First-principles data

Formula	Case	Theory	Remark	Result
amorphous Ta2O5 film surface with an areal OH density of 4.7/nm²	reaction O-H* + HfCp(NMe2)3 → O-Hf(C5H5)(NMe2)2* + HNMe2 (HfCp(NMe2)3 = (cyclopentadienyl)tris(dimethylamido)hafnium), 1.27 nm² slab cell, gas phase at 10 Pa	transition-state theory on HSE06-D3(BJ)//r2SCAN+rVV10	r2SCAN+rVV10 missed its lab check on sticking probabilities; an upper limit; no saddle was found; one patch of a glass that a learned potential made; the slab has a lower form	log10 of the reaction probability per surface collision at 250 °C 0.0
amorphous Si3N4 with 4.3 NH2 and 4.3 NH per nm²	reaction [C5H7O2]* + Ru(PhEt)(Et-chd) → [C5H7O2]Ru(PhEt)* + Et-chd (Ru(PhEt)(Et-chd) = (1-ethyl-1,4-cyclohexadiene)(ethylbenzene)ruthenium) at a full inhibitor layer of acetylacetone (enol) (bound by Hacac + NH2* → C5H7O2* + NH3; 3.4 per nm²), less one molecule per cell,, 1.16 nm² cell, gas at 10 Pa	transition-state theory on optB88-vdW//r2SCAN+rVV10	not checked against measurements; its edge-sharing tetrahedra may be unusually reactive; no saddle was found; one patch of a glass that a learned potential made; the products lie above the transition state; the slab has a lower form; with estimated vibrations	log10 of the reaction probability per surface collision at 250 °C -18.8
gas-phase reaction HfCpCl3 + Si(OH)2(OSiH3)2 → Hf(OSi(OH)(OSiH3)2)CpCl2 + HCl	second reactant: a molecular model of a geminal silanol; surface modeled: silica	transition-state theory with Eckart tunneling on ωB97M-V//ωB97X-D3(BJ)	not checked against measurements; overstated, as the saddle lies below the reactants	log10 P_rxn (per collision, T = 100 °C, high-pressure limit) -7.3; log10 P_rxn (per collision, T = 200 °C, high-pressure limit) -7.6; log10 P_rxn (per collision, T = 300 °C, high-pressure limit) -7.7; log10 P_rxn (per collision, T = 400 °C, high-pressure limit) -7.7
clean W(110)	reaction MoO2Cl2 → MoOCl2* + O* at a full inhibitor layer of butanethiol (bound by BuSH → C4H9* + S* + ½ H2; 2.7 per nm²), 1.48 nm² slab cell, gas phase at 10 Pa	transition-state theory on optB88-vdW//r2SCAN+rVV10	not checked against measurements; from a constrained structure, not a true saddle; the inhibitors move aside, over an unknown barrier; with estimated vibrations	log10 of the reaction probability per surface collision at 400 °C 0.0
Cu2O(100) with a bridging OH density of 5.6 nm⁻², as a model of the native oxide on Cu	reaction [C6H6N]* + MoCl5 → Cl* + [C6H6N]MoCl4 at a full inhibitor layer of aniline (bound by aniline + OH* → C6H6N* + H2O; 4.2 per nm²), 1.43 nm² slab cell, gas phase at 10 Pa	transition-state theory on r2SCAN+rVV10	not checked against measurements; a surface atom is drawn up, over an unknown barrier; from a constrained structure, not a true saddle; its electronic state is in doubt; with estimated vibrations	log10 of the reaction probability per surface collision at 400 °C -11.4
AlN(0001), with NH2 on three in four of the top Al atoms and NH3 on the rest, carrying the product of N-H* + RuO4 → N-RuO3(OH)*	reaction RuO3(OH)* + H2 → (RuO3(OH)·H2)* (with its H-H bond parted), 1.00 nm² slab cell, gas phase at 10 Pa	transition-state theory on r2SCAN+rVV10	not checked against measurements; a higher saddle may lie on the way; the polar slab has an unscreened field; the reference surface relaxed to a lower form; the surface rearranged as it relaxed	log10 of the reaction probability per surface collision at 250 °C -7.3
gas-phase reaction Si(CH3)2(N(CH3)2)2 + SiCl(OSiH3)3 → SiCl(CH3)2(N(CH3)2) + Si(OSiH3)3(N(CH3)2)	second reactant: a molecular model of a chloride; surface modeled: silica	transition-state theory with Eckart tunneling on ωB97M-V//ωB97X-D3(BJ)	not checked against measurements; part of the path wasn't followed, so the barrier may be higher	log10 P_rxn (per collision, T = 100 °C, high-pressure limit) -21.4; log10 P_rxn (per collision, T = 200 °C, high-pressure limit) -18.8; log10 P_rxn (per collision, T = 300 °C, high-pressure limit) -17.0; log10 P_rxn (per collision, T = 400 °C, high-pressure limit) -15.7
clean TiSi2(001) with the C54 structure	reaction RuCpEt(CO)2 → C9H9O2Ru* + H* (by C-H scission; RuCpEt(CO)2 = dicarbonyl(cyclopentadienyl)(ethyl)ruthenium), 1.57 nm² slab cell, gas phase at 10 Pa	transition-state theory on r2SCAN+rVV10	this method missed its lab check on sticking probabilities; the slab has a lower form; with estimated vibrations	log10 of the reaction probability per surface collision at 250 °C 0.0
TiN (100), bare	reaction RuO4 → RuO3* + O* at a full inhibitor layer of isopropanol (bound by iPrOH → C3H7O* + ½ H2; 5.0 per nm²), less one molecule per cell,, 1.78 nm² slab cell, gas phase at 10 Pa	transition-state theory on r2SCAN+rVV10	not checked against measurements; from a constrained structure, not a true saddle; its electronic state is in doubt; with estimated vibrations	log10 of the reaction probability per surface collision at 250 °C 0.0
silicon (100) surface, 2×1 dimer reconstruction, with one hydrogen atom on each dimer atom	reaction Mo(PhEt)2 → Mo(PhEt)* + PhEt (with further changes of bonds; Mo(PhEt)2 = bis(ethylbenzene)molybdenum), 1.18 nm² slab cell, gas phase at 10 Pa	transition-state theory on HSE06-D3(BJ)//r2SCAN+rVV10	r2SCAN+rVV10 missed its lab check on sticking probabilities; a lower path may exist; a structure isn't fully relaxed; from a constrained structure, not a true saddle; with estimated vibrations	log10 of the reaction probability per surface collision at 250 °C -19.1
a-Si2N2O (NH2: 1.7 nm⁻², OH: 3.4 nm⁻², NH: 3.4 nm⁻²)	reaction N-H* + BCl3 → N-BCl2* + HCl, 1.18 nm² slab cell, gas phase at 10 Pa	transition-state theory on HSE06-D3(BJ)//r2SCAN+rVV10	r2SCAN+rVV10 missed its lab check on sticking probabilities; its edge-sharing tetrahedra may be unusually reactive; one patch of a glass that a learned potential made; the slab has a lower form; with estimated vibrations	log10 of the reaction probability per surface collision at 250 °C 0.0
gas-phase protolysis CoCp2 + HCOOH → Co(HCOO)Cp + CpH	-	transition-state theory with Eckart tunneling on ωB97M-V//ωB97X-D3(BJ)	this method missed its lab check on rates; part of the path wasn't followed, so the barrier may be higher; needs a change of spin, so may be far slower	log10 of the reaction probability per collision (100 °C, quartet path, high-pressure limit) -10.8; log10 of the reaction probability per collision (200 °C, quartet path, high-pressure limit) -9.4; log10 of the reaction probability per collision (300 °C, quartet path, high-pressure limit) -8.4; log10 of the reaction probability per collision (400 °C, quartet path, high-pressure limit) -7.7
the gas-phase protolysis IrCp(CO)2 + HI → IrI(CO)2 + CpH	-	transition-state theory with Eckart tunneling on ωB97M-V//ωB97X-D3(BJ)	this method missed its lab check on rates	log10 P_rxn (per collision, T = 100 °C, high-pressure limit) -20.3; log10 P_rxn (per collision, T = 200 °C, high-pressure limit) -16.9; log10 P_rxn (per collision, T = 300 °C, high-pressure limit) -14.7; log10 P_rxn (per collision, T = 400 °C, high-pressure limit) -13.2
the gas-phase ligand exchange BBr3 + Si2H6 → BHBr2 + SiH3SiH2Br	-	transition-state theory with Eckart tunneling on ωB97M-V//ωB97X-D3(BJ)	not checked against measurements	log10 P_rxn (per collision, T = 100 °C, high-pressure limit) -15.6; log10 P_rxn (per collision, T = 200 °C, high-pressure limit) -13.4; log10 P_rxn (per collision, T = 300 °C, high-pressure limit) -11.9; log10 P_rxn (per collision, T = 400 °C, high-pressure limit) -10.9
homogeneous gas reaction in which RhCl(CO)2 oxidatively adds CH3OH to afford RhH(CH3O)Cl(CO)2	-	transition-state theory with Eckart tunneling on ωB97M-V//ωB97X-D3(BJ)	this method missed its lab check on rates; may be far slower at low pressure	log10 P_rxn (per collision, T = 100 °C, high-pressure limit) -16.2; log10 P_rxn (per collision, T = 200 °C, high-pressure limit) -14.0; log10 P_rxn (per collision, T = 300 °C, high-pressure limit) -12.5; log10 P_rxn (per collision, T = 400 °C, high-pressure limit) -11.4
hydroxylated (0001) face of hexagonal La2O3 at an areal OH density of 10.0 nm⁻²	reaction OH* + aniline → NHPh* + H2O, 1.20 nm² slab cell, gas phase at 10 Pa	transition-state theory on HSE06-D3(BJ)//r2SCAN+rVV10	r2SCAN+rVV10 missed its lab check on sticking probabilities; the slab has a lower form; the surface has many forms, and lower ones may exist	log10 of the reaction probability per surface collision at 250 °C -4.8
homogeneous gas reaction in which RhH(CO)3 oxidatively adds HI to afford RhH2I(CO)3	-	transition-state theory with Eckart tunneling on ωB97M-V//ωB97X-D3(BJ)	this method missed its lab check on rates; part of the path wasn't followed, so the barrier may be higher; overstated, as the saddle lies below the reactants; may be far slower at low pressure	log10 P_rxn (per collision, T = 100 °C, high-pressure limit) -2.3; log10 P_rxn (per collision, T = 200 °C, high-pressure limit) -2.7; log10 P_rxn (per collision, T = 300 °C, high-pressure limit) -2.9; log10 P_rxn (per collision, T = 400 °C, high-pressure limit) -3.0
amorphous InGaZnO4 film surface with an areal OH density of 6.9/nm²	reaction O-H* + Ru(EtCp)2 → O-Ru(EtCp)* + EtCpH (Ru(EtCp)2 = bis(ethylcyclopentadienyl)ruthenium) at a full inhibitor layer of (dimethylamino)trimethylsilane (bound by SiMe3(NMe2) + H* → SiC3H9* + C2H7N; 3.4 per nm²), 1.16 nm² slab cell, gas phase at 10 Pa	transition-state theory on optB88-vdW//r2SCAN+rVV10	not checked against measurements; from a constrained structure, not a true saddle; one patch of a glass that a learned potential made; the slab has a lower form; with estimated vibrations	log10 of the reaction probability per surface collision at 250 °C -46.3
silyl-transfer reaction RhH(CO)4 + Si2H6 → Rh(SiH3)(CO)4 + SiH4 in the gas phase	-	transition-state theory with Eckart tunneling on ωB97M-V//ωB97X-D3(BJ)	not checked against measurements	log10 P_rxn (per collision, T = 100 °C, high-pressure limit) -35.5; log10 P_rxn (per collision, T = 200 °C, high-pressure limit) -29.1; log10 P_rxn (per collision, T = 300 °C, high-pressure limit) -24.9; log10 P_rxn (per collision, T = 400 °C, high-pressure limit) -22.0
the gas-phase reaction Ru(dmbd)(CO)2 + Si(OH)(NH2)3 → RuH(OSi(NH2)3)(dmbd)(CO)2	second reactant: a molecular model of a silanol on nitride; surface modeled: silicon nitride; dmbd: 2,3-dimethylbutadiene	transition-state theory with Eckart tunneling on ωB97M-V//ωB97X-D3(BJ)	not checked against measurements; part of the path wasn't followed, so the barrier may be higher	log10 P_rxn (per collision, T = 100 °C, high-pressure limit) -17.4; log10 P_rxn (per collision, T = 200 °C, high-pressure limit) -15.3; log10 P_rxn (per collision, T = 300 °C, high-pressure limit) -14.0; log10 P_rxn (per collision, T = 400 °C, high-pressure limit) -13.0
gas-phase oxidative addition of HCl to Rh(Me-amd)(CO)2 to give RhH(Me-amd)Cl(CO)2	Me-amd: N,N'-dimethylacetamidinate	transition-state theory with Eckart tunneling on ωB97M-V//ωB97X-D3(BJ)	this method missed its lab check on rates; may be far slower at low pressure	log10 P_rxn (per collision, T = 100 °C, high-pressure limit) -14.3; log10 P_rxn (per collision, T = 200 °C, high-pressure limit) -12.3; log10 P_rxn (per collision, T = 300 °C, high-pressure limit) -10.9; log10 P_rxn (per collision, T = 400 °C, high-pressure limit) -9.9
silyl-transfer reaction SiH3N(CH3)2 + Si2H6 → CH3N(CH3)SiH2SiH3 + SiH4 in the gas phase	-	transition-state theory with Eckart tunneling on ωB97M-V//ωB97X-D3(BJ)	not checked against measurements	log10 P_rxn (per collision, T = 100 °C, high-pressure limit) -37.7; log10 P_rxn (per collision, T = 200 °C, high-pressure limit) -31.0; log10 P_rxn (per collision, T = 300 °C, high-pressure limit) -26.6; log10 P_rxn (per collision, T = 400 °C, high-pressure limit) -23.6
clean Mo(110)	reaction MoOCl4 → MoOCl3* + Cl* at a full inhibitor layer of ethanol (bound by EtOH → C2H5O* + ½ H2; 5.9 per nm²), 1.54 nm² slab cell, gas phase at 10 Pa	transition-state theory on optB88-vdW//r2SCAN+rVV10	not checked against measurements; an upper limit; the inhibitors move aside, over an unknown barrier; with estimated vibrations	log10 of the reaction probability per surface collision at 400 °C 0.0
the gas-phase reaction SiCl(CH3)3 + Si(OH)(NH2)3 → Si(CH3)3(OSi(NH2)3) + HCl	second reactant: a molecular model of a silanol on nitride; surface modeled: silicon nitride	transition-state theory with Eckart tunneling on ωB97M-V//ωB97X-D3(BJ)	not checked against measurements	log10 P_rxn (per collision, T = 100 °C, high-pressure limit) -18.8; log10 P_rxn (per collision, T = 200 °C, high-pressure limit) -16.2; log10 P_rxn (per collision, T = 300 °C, high-pressure limit) -14.6; log10 P_rxn (per collision, T = 400 °C, high-pressure limit) -13.4
exchange reaction WCl6(g) + AlH3(g) → WHCl5(g) + AlH2Cl(g)	-	transition-state theory with Eckart tunneling on ωB97M-V//ωB97X-D3(BJ)	not checked against measurements; part of the path wasn't followed, so the barrier may be higher	log10 P_rxn (per collision, T = 100 °C, high-pressure limit) -5.1; log10 P_rxn (per collision, T = 200 °C, high-pressure limit) -4.7; log10 P_rxn (per collision, T = 300 °C, high-pressure limit) -4.4; log10 P_rxn (per collision, T = 400 °C, high-pressure limit) -4.2
amorphous TiO2 with 4.1 OH per nm²	reaction O-H* + HfCl4 → O-HfCl3* + HCl at a full inhibitor layer of butanethiol (bound by BuSH + OH* → C4H9S* + H2O; 2.7 per nm²), less one molecule per cell,, 1.46 nm² cell, gas at 10 Pa	transition-state theory on ωB97M-V//r2SCAN+rVV10	not checked against measurements; an unconfirmed saddle; one patch of a glass that a learned potential made; with estimated vibrations	log10 of the reaction probability per surface collision at 250 °C 0.0
gas-phase oxidative addition of CH4 to Ru(dmbd)(CO)2 to give RuH(dmbd)(CH3)(CO)2	dmbd: 2,3-dimethylbutadiene	transition-state theory with Eckart tunneling on ωB97M-V//ωB97X-D3(BJ)	this method missed its lab check on rates; may be far slower at low pressure	log10 P_rxn (per collision, T = 100 °C, high-pressure limit) -12.1; log10 P_rxn (per collision, T = 200 °C, high-pressure limit) -10.5; log10 P_rxn (per collision, T = 300 °C, high-pressure limit) -9.3; log10 P_rxn (per collision, T = 400 °C, high-pressure limit) -8.5
the gas-phase silylation WF6 + SiHCl3 → W(SiCl3)F5 + HF	-	transition-state theory with Eckart tunneling on ωB97M-V//ωB97X-D3(BJ)	not checked against measurements	log10 P_rxn (per collision, T = 100 °C, high-pressure limit) -37.6; log10 P_rxn (per collision, T = 200 °C, high-pressure limit) -30.7; log10 P_rxn (per collision, T = 300 °C, high-pressure limit) -26.2; log10 P_rxn (per collision, T = 400 °C, high-pressure limit) -23.0
gas-phase silylation Co(acac)2 + SiH4 → Co(SiH3)(acac) + Hacac	Hacac: acetylacetone (enol), acac: acetylacetonate	transition-state theory with Eckart tunneling on ωB97M-V//ωB97X-D3(BJ)	not checked against measurements	log10 P_rxn (per collision, T = 100 °C, high-pressure limit) -25.8; log10 P_rxn (per collision, T = 200 °C, high-pressure limit) -21.0; log10 P_rxn (per collision, T = 300 °C, high-pressure limit) -17.8; log10 P_rxn (per collision, T = 400 °C, high-pressure limit) -15.6
amorphous SiO2 film surface with an areal OH density of 4.1/nm²	reaction [C4H9O3P]H* + Hf(OtBu)4 → [C4H9O3P]Hf(OtBu)3* + tBuOH (Hf(OtBu)4 = tetrakis(tert-butoxo)hafnium) at a full inhibitor layer of butylphosphonic acid (bound by BuPO3H2 + OH* → PC4H10O3* + H2O; 3.4 per nm²), 1.45 nm² slab cell, gas phase at 10 Pa	transition-state theory on HSE06-D3(BJ)//r2SCAN+rVV10	not checked against measurements; from a constrained structure, not a true saddle; one patch of a glass that a learned potential made; the slab has a lower form; the top may be a constrained point on the way into the layer; with estimated vibrations	log10 of the reaction probability per surface collision at 250 °C -10.5
silyl-transfer reaction AlH(CH3)2 + Si2H6 → AlH(SiH3)(CH3) + SiH3CH3 in the gas phase	-	transition-state theory with Eckart tunneling on ωB97M-V//ωB97X-D3(BJ)	not checked against measurements	log10 P_rxn (per collision, T = 100 °C, high-pressure limit) -24.8; log10 P_rxn (per collision, T = 200 °C, high-pressure limit) -20.8; log10 P_rxn (per collision, T = 300 °C, high-pressure limit) -18.2; log10 P_rxn (per collision, T = 400 °C, high-pressure limit) -16.3
the gas-phase abstraction SiBr4 + CH3 → SiBr3 + CH3Br	-	transition-state theory with Eckart tunneling on ωB97M-V//ωB97X-D3(BJ)	-	log10 P_rxn (per collision, T = 100 °C, high-pressure limit) -15.9; log10 P_rxn (per collision, T = 200 °C, high-pressure limit) -13.4; log10 P_rxn (per collision, T = 300 °C, high-pressure limit) -11.7; log10 P_rxn (per collision, T = 400 °C, high-pressure limit) -10.5